Simulation summary

* a-InGaZnO4, In atom (bonded to 5 O; 3.26 Å from the defect) at an O vacancy holding two H (charge 0; as two H on metals; the missing O was bonded to 1 In, 1 Ga and 1 Zn; nearest metals Ga at 1.8 Å, Zn at 2.2 Å, In at 2.3 Å, Zn at 2.8 Å and Ga at 3.6 Å): LAK on r2SCAN geometries (remark: such values missed their lab check, which had only other elements; a learned potential made the glass; includes a lasting rearrangement of the glass) ¹¹⁵In NQCC (C_Q) -295 MHz